Calculated properties

TiGeO4 (Cmmm) by r2SCAN -> linear strain along a (%) per 1% increase in volume 0.41, axial strain ε_b (%) at a volume strain of 1% 0.41, percent change in lattice parameter c per 1% change in volume 0.19
Cs5CdNi4F15 (P63/mmc) by r²SCAN+U -> linear strain along a (%) per 1% increase in volume 0.39, percent change in lattice parameter c per 1% change in volume 0.23
YCoSi2 (Cmcm) by r2SCAN -> linear strain along a (%) per 1% increase in volume 0.45, axial strain ε_b (%) at a volume strain of 1% 0.26, percent change in lattice parameter c per 1% change in volume 0.29
wakefieldite (yttrium orthovanadate) by r2SCAN -> linear strain along a (%) per 1% increase in volume 0.40, percent change in lattice parameter c per 1% change in volume 0.21